Computed values

AlIn3P3As (#8)
functional: PBE0
computed band gap: 2.34 eV